Task: estimate the ωB97M-V//r2SCAN+rVV10 result for P(NMe2)3 adsorbed on α-cristobalite SiO2(101) with 4.9 single silanols per nm² (molecular adsorbate, areal density 0.61 nm⁻²) (remark: the same calculation in r2SCAN+rVV10 missed its lab check).
Answer: adsorption energy, negative when adsorption is favourable -0.97 eV

Q: What does CCSD(T)//ωB97X-D3(BJ) give for the gas-phase dissociative ionization e⁻ + InCl2(OEt) → InCl(OEt)⁺ + Cl + 2 e⁻ (remark: not checked against measurements)?
A: The Eth (thermochemical, 0 K) is 11.28 eV.

Q: What does r2SCAN give for an ordered alloy with Ge substituting for 1 of 16 Si atoms in Si (silicon) [No. 227] (neutral Si₁₅Ge supercell, space group F4̄3m, (111)[112̄] shear, all other stress components relaxed)?
A: The elastic strain energy per atom at a shear strain of 1.4% is 0.7 meV per atom, the elastic strain energy per atom at a shear strain of 3.5% is 4.5 meV per atom, the elastic strain energy per atom at a shear strain of 7% is 17.6 meV per atom, the elastic strain energy per atom at a shear strain of 10.5% is 38.2 meV per atom, the elastic strain energy per atom at a shear strain of 14% is 64.9 meV per atom and the elastic strain energy per atom at a shear strain of 17.5% is 96.7 meV per atom.

Task: estimate the rev-vdW-DF2 result for the reaction Al(CH3CH(CH2)CH3)Br* → Al(CH3CH(CH2)CH3)* + Br* on Al-terminated γ-TiAl(110) (remark: this method missed its lab check).
Answer: activation energy from the adsorbed reactant 0.10 eV

Q: What does RPBE//rev-vdW-DF2 give for the reaction Ru(tmm)(CO)3(g) + 11/3 O3(g) → Ru(s) + 4 CO2(g) + 3 CO(g) + 3 H2O(g) (tmm: trimethylenemethane) (remark: this method missed its lab check, putting depositions too far uphill)?
A: The reaction energy (electronic) is -25.97 eV, the ΔG_rxn (200 °C, each gas at 1 bar) is -29.55 eV, the ΔG_rxn (300 °C, each gas at 1 bar) is -30.30 eV and the ΔG_rxn (400 °C, each gas at 1 bar) is -31.03 eV.

Q: What does r2SCAN with semicore states give for an O atom (bonded to 1 In, 1 Ga and 1 Zn at 1.82 to 2.08 Å) (the lower in coupling of 2 such) in In-Ga-Zn oxide (amorphous, 2:1:1 metal atomic ratio) (quenched sample no. 2, free of defects) (remark: such values missed their lab check; a learned potential made the glass; the sign means little, as η is near 1)?
A: The C_Q(¹⁷O) is -5.12 MHz.

Q: What does r2SCAN+rVV10 give for ZrO₂:Ti (Pca2₁, Ti on 12.5% of cation sites) ((111) film, -2% biaxial strain, one Zr₂₈Ti₄O₆₄ SQS)?
A: The unit-cell volume per cation site is 32.48 Å³, the mean displacement of the anions along the polar axis from the cubic fluorite positions is 0.304 Å and the (σxx + σyy)/2 with z along the plane normal, tensile positive is -7.6 GPa.

Task: estimate the PBEsol ΔSCF on r2SCAN+rVV10 geometries result for a Cl atom (bonded to Hf; accepting an H bond from O; Cl-Hf 2.50 Å) of intact adsorbed HfCl4 on non-crystalline Al₂O₃ carrying 7.2 OH per nm² of surface (adsorbate coverage of 0.90 per nm²) (remark: not checked against measurements; one small patch, and a learned potential made the glass; the surface is metastable, as it has a lower form; a bond of the surface opens).
Answer: chemical shift ΔEb of the chlorine 2p3/2 binding energy relative to chlorine bonded to hafnium in HfCl₄ vapour -2.66 eV

Q: What does rev-vdW-DF2 give for BI₂ on Mo(110) with 23.2 preadsorbed B atoms per nm² (supercell area of 1.12 nm²)?
A: The shortest adsorbate-surface B-B bond length is 1.76 Å, the shortest I–B bond length between adsorbate and surface is 2.37 Å and the longest iodine-boron bond length in the adsorbate is 2.40 Å.

Task: estimate the HISS result for an O vacancy near the interface of amorphous HfO2 on monolayer WSe2 (6.3 Å into the amorphous HfO2 from interface 2, at a site bonded to 3 Hf, Fermi level at the VBM of monolayer WSe2, against O2 molecules) (remark: one site in one model; the defect moves or rebonds away from this site; not converged with the cell's size; a lower structure may be missing; not checked against measurements).
Answer: defect formation energy in charge state +2 1.38 eV

Q: What does PBE0-D3(BJ)//ωB97X-D3(BJ) give for the reactant complex of the gas-phase reaction HfI4 + Si(OSiH3)3 → HfI3 + SiI(OSiH3)3 (doublet; second reactant: a molecular model of an E′ centre, which is a threefold Si with an unpaired electron; surface modeled: silica) (remark: not checked against measurements; strong spin-orbit coupling is left out)?
A: The enthalpy minus the summed enthalpies of the isolated reactants, all at 298 K is -83.6 kJ/mol.

Task: estimate the optB88-vdW//rev-vdW-DF2 result for decomposition of surface-bound CHCHCHC to CHCHC* and CH* on Ru/Si-terminated CsCl-type RuSi (110) (remark: the same calculation in rev-vdW-DF2 missed its lab check).
Answer: activation energy from the adsorbed reactant 1.63 eV

Task: estimate the r2SCAN + spin-orbit coupling + Boltzmann transport with a constant mean free path result for NaCl-type zirconium monoarsenide (structure optimized with r2SCAN) (remark: not checked against measurements; the lattice has imaginary phonons at 295 K in one or more functionals).
Answer: transverse orbital magnetoresistance Δρ/ρ at Bλ = 100 T nm (averaged over three axes) 0.41 %, transverse orbital magnetoresistance Δρ/ρ at Bλ = 1000 T nm (averaged over three axes) 12 %, orbital LMR at B × MFP = 100 T nm (mean of three axes) 0.14 % and orbital LMR at B × MFP = 1000 T nm (mean of three axes) 2.9 %

Task: estimate the r2SCAN-D4//ωB97X-D3(BJ) result for the gas-phase abstraction TiCpCl3 + CH3 → TiCpCl2 + CH3Cl (remark: the same calculation in ωB97M-V missed its lab check on activation energies; the saddle lies below the separated products).
Answer: 298 K activation enthalpy for the doublet channel measured from the separated-reactant asymptote 25.1 kJ/mol

Q: What does HSE06 + Boltzmann transport with a constant mean free path give for Nb₄KO₆ [No. 123] (structure optimized with r2SCAN) (remark: the same calculation in r2SCAN missed its lab check)?
A: The nH(295 K) from the magnitude of the mean Hall coefficient is 2.37 ×10²² cm⁻³ and the ratio of Hall mobility to mean free path (in nm) at 295 K is 1.14 cm² V⁻¹ s⁻¹.

Task: estimate the r2SCAN result for interstitial helium atom at an I₁-type stacking fault on (0001) in AlN (aluminum nitride) [No. 186] (net charge 0 e).
Answer: Bader charge of He at the lowest-energy site in the fault -0.12 e, d_min(He–X) at the minimum-energy site in the fault, X = any neighbouring atom 1.912 Å, net atomic charge of He from Bader analysis, far from the fault -0.11 e, He nearest-neighbour distance far from the fault plane 1.993 Å and defect relaxation volume away from the fault, in the bulk-like region 3.1 Å³

Q: What does r2SCAN on r2SCAN+rVV10 geometries give for an S atom (in F4S, which has no bond to the surface; bonded to 4 F) of reacted SF6 (split into F4S (with no bond to the surface) and 2 × F (on Si)) on Si₀.₅Ge₀.₅(100)-(2×1):H with one H per dimer atom (adsorbate coverage of 0.82 per nm²) (remark: one random arrangement of the alloy; other products may be lower; less sure, as electrons probably drifted into a level that the hole pulls down; a charge-transfer final state, so the main line may lie higher)?
A: The atoms-in-molecules (AIM) charge on S with the core vacancy present and its charge counted is 1.99 e and the Bader electrons gained by the adsorbate upon core-hole creation (overestimates the charge transfer) is 0.68.

Task: estimate the PBE0-D3(BJ)//ωB97X-D3(BJ) result for gaseous La(SH)2⁻ (singlet, anion of: bis(sulfanyl)lanthanum) (remark: a ground state's spin is unsure).
Answer: Eel(S = 1) − Eel(S = 0) 0.16 eV

Q: What does r2SCAN+rVV10 give for an N atom (bonded to 2 C and Sn; one of 3 alike) of gaseous (tert-butyl)tris(dimethylamido)tin (Sn(tBu)(NMe2)3) (single molecule in vacuum)?
A: The N-C bond distance is 1.45 Å and the N-Sn bond distance is 2.03 Å.

Task: estimate the PBEsol (partly with r2SCAN force constants) + T-matrix and Boltzmann transport result for the point defect Sc_{Zn} in ZnO (zinc oxide) (net charge +1 per defect, number density 1 x 10^20/cm^3, scattering by free charge carriers excluded) (remark: the same calculation in r2SCAN missed its lab check on dopants that give free carriers; the defect's scattering is probably a little low; the longest shear waves are probably too slow).
Answer: mode-averaged phonon-defect scattering rate at 0.5 THz with only the interatomic force constants (IFCs) perturbed 0.036 ns⁻¹ and mode-averaged phonon-defect scattering rate at 1 THz with only the interatomic force constants (IFCs) perturbed 0.37 ns⁻¹

Q: What does DD-PBE0 give for substitutional N at the O site in a-InGaZnO with In:Ga:Zn = 1:3:2 (O site, original bond lengths 1.84 Å (Ga), 1.88 Å (Zn), 2.22 Å (In)) (remark: a learned potential made the glass; not checked against measurements, and a related check on crystals missed; a single hole may be bound too weakly; one site in one model)?
A: The (+/0) charge transition level below the CBM is 2.25 eV, the (0/-) charge transition level below the CBM is 1.86 eV, the (+/0) charge transition level above the VBM is 1.83 eV and the (0/-) charge transition level above the VBM is 2.21 eV.

Task: estimate the binary-encounter-Bethe (BEB) theory on Hartree-Fock orbitals with an ωB97M-V threshold result for gaseous Co(O2CH)2 (name: bis(formato)cobalt) (remark: not checked against measurements; Hartree-Fock's electronic state may differ from DFT's).
Answer: 100 eV total electron ionisation (EI) cross-section 11.0 Å², 200 eV total electron ionisation (EI) cross-section 9.92 Å², 500 eV total electron ionisation (EI) cross-section 6.52 Å² and 1000 eV total electron ionisation (EI) cross-section 4.15 Å²

Q: What does transition-state theory on rev-vdW-DF2//r2SCAN+rVV10 give for the reaction F* + H* → HF(g) (recombinative desorption) at two neighbouring atoms of a step's edge (C-F and C-H) on otherwise H-passivated 4H-SiC(0001) surface with bilayer-high steps (2.62 nm² supercell) (remark: r2SCAN+rVV10 missed its lab check on barriers; a higher saddle may lie on the way; a spin crossing wasn't calculated; other bonds change too; the surface rearranged as it relaxed)?
A: The log k (base 10, s⁻¹), 1100 °C is 3.8, the log k (base 10, s⁻¹), 1350 °C is 5.5 and the log k (base 10, s⁻¹), 1600 °C is 6.7.

Q: What does RPBE give for Ta(110)-supported Pd4 cluster (most stable structure located, not reacted with the substrate) (remark: the same calculation in r2SCAN+rVV10 missed its lab check; this method wrongly makes the bulk metal magnetic)?
A: The formation energy per atom relative to the bulk metal is -1.27 eV.